DFT results

We ran r2SCAN on TiNbMo2 (Fm-3m) and found that its formation enthalpy is -0.08 eV atom⁻¹. We ran r2SCAN on NaPb2OsO6 (P21/c) and found that its magnitude of the spin contribution to the osmium magnetic moment in the presence of SOC is 0.46 Bohr magnetons and its net spin moment with SOC is 0.92 μB per formula unit.